Calculated properties

alpha-quartz SiO2, Os_Si, net spin 3 μB at charge -1 and 2 μB at charge -2, in a metastable form at charge -2 by DD-r²SCAN (remark: such barriers missed their lab check, and real ones can be far lower) -> classical activation energy for electron capture at charge -1, from the CC diagram 0.02 eV, Marcus barrier height for electron trapping at the defect with charge -1 0.01 eV
H out-diffusion at the Ru(10-10) surface, 1.4 H atoms/nm², from its most stable site 2.15 to 4.3 Å deep to that up to 2.15 Å deep, no tunneling by BEEF-vdW + harmonic transition-state theory on rescaled rev-vdW-DF2 geometries and vibrations -> lg(k/s⁻¹) at 200 °C 5.1, lg(k/s⁻¹) at 300 °C 6.5, lg(k/s⁻¹) at 400 °C 7.4
HfCp(NMe2)3 adsorbed on Si(100)-(2×1), with one OH and one H on each dimer, and every OH on the same side of the row, coverage 0.85 per nm², intact by r²SCAN+rVV10 -> surface distortion energy 0.32 eV, adsorbate distortion energy 0.17 eV, interaction energy of adsorbate and substrate frozen in their adsorbed geometries -1.46 eV, nonlocal dispersion contribution to the adsorption energy -0.61 eV
Al,F-codoped monoclinic Hf0.5Zr0.5O2 (P21/c) with Al on 12.5% of cation sites and F on 6.25% of anion sites, stress-free, one quasi-random Hf14Zr14Al4O60F4 cell by r²SCAN+rVV10 -> mass density ρ 7.456 g/cm^3, effective phonon frequency of the polar modes 345 cm-1
a-InGaZnO4 cooled at a rate of 3 × 10¹² K/s, O atom (bonded to 2 Ga and 2 Zn; 3.75 Å from the defect) at interstitial H (charge +1; as a hydroxyl; nearest metals In at 2.5 Å, In at 2.7 Å, In at 2.7 Å, Zn at 2.7 Å and Ga at 2.7 Å) by DFT-r2SCAN (remark: such values missed their lab check; a learned potential made the glass) -> ¹⁷O quadrupole coupling C_Q (eQV_zz/h) -3.06 MHz, η (EFG) 0.33
substitutional F at the O site in a-InGaZnO with In:Ga:Zn = 2:3:1, at an O site originally bonded to Ga at 1.84 Å, Ga at 1.87 Å, In at 2.07 Å, Fermi level at the conduction band minimum, against ½F2 and ½O2 by HSE06 (relaxed in HSE06) (remark: a learned potential made the glass; not checked against measurements; one site in one model; includes a lasting rearrangement of the glass; the glass itself moved as HSE06 relaxed it) -> formation energy of the defect in the -1 charge state 0.83 eV
clean InN(0001)-(2×2) with In adatoms, reaction GaCl(g) → GaCl* (adsorption of a growth species), 1.30 nm² cell by rev-vdW-DF2//r²SCAN+rVV10 (remark: not checked against measurements; a bond of the slab itself opens; includes a rearrangement of the surface; its electronic state is in doubt) -> adsorption energy Ead (more negative means stronger binding) -1.67 eV
AlN(0001) surface terminated by NH2 on three quarters of the top Al and by NH3 on the remaining quarter, bis(tert-butylimido)bis(dimethylamido)molybdenum adsorbed, 1.00 nm² cell, gas at 10 Pa by transition-state theory on ωB97M-V//r²SCAN+rVV10 (remark: not checked against measurements; crowded by its periodic images; the polar slab has an unscreened field) -> log10 of the equilibrium fractional coverage of the molecular (non-dissociated) precursor state at 250 °C, ignoring its reactions -5.3
gaseous GaMe(CF3), name: methyl(trifluoromethyl)gallium by PBE0-D3(BJ)//ωB97X-D3(BJ) (remark: not checked against measurements) -> vertical ionisation energy (VIE) 8.13 eV, adiabatic ionisation energy 6.96 eV, vertical electron affinity 1.24 eV, adiabatic electron affinity (EA_a) 1.74 eV, vertical electron detachment energy of the anion 2.15 eV
non-crystalline In-Ga oxide of metal composition In:Ga = 2:1, Ga atom (bonded to 5 O; 3.89 Å from the defect) at an O vacancy (charge +2; the missing O was bonded to 3 In and 1 Ga; nearest metals Ga at 2.1 Å, In at 2.2 Å, In at 2.6 Å, In at 2.6 Å and Ga at 3.3 Å) by HSE06 on r²SCAN geometries (remark: such values missed their lab check; a learned potential made the glass) -> ⁷¹Ga C_Q 12.2 MHz
tetragonal TaAs (I41md, No. 109), freestanding 0.8-nm-diameter nanowire oriented along the [100] direction, 10 atoms per repeat, as Ta5As5 by DFT-r2SCAN -> bond deficit of the ideal cut normalised to the bulk bond count (r_cut = 3.13 Å) 27 %, undercoordinated atom fraction (as cut, before relaxation) 80 %
amorphous In-Ga-Zn oxide (In:Ga:Zn = 1:2:1), In atom (neighbours O at 2.08, 2.13, 2.14, 2.18 and 2.20 Å; H at 2.09 Å; nearest metal Ga at 2.91 Å; 2.09 Å from the defect) at an O vacancy holding two H (charge +1; as H2; the missing O was bonded to 2 In, 1 Ga and 1 Zn; nearest metals Zn at 2.3 Å, In at 2.3 Å, In at 2.5 Å, Ga at 2.5 Å and In at 3.3 Å) by LAK on r²SCAN geometries (remark: not checked against measurements; a learned potential made the glass; the isotropic part lacks core polarization; this form is never the stable one in HSE06) -> isotropic part of the ¹¹⁵In hyperfine tensor 378 MHz, ¹¹⁵In A-tensor principal value (smallest by absolute value) 344 MHz, principal hyperfine parameter Aii of ¹¹⁵In (second largest in magnitude) 346 MHz, largest-magnitude principal value of the ¹¹⁵In hyperfine tensor 442 MHz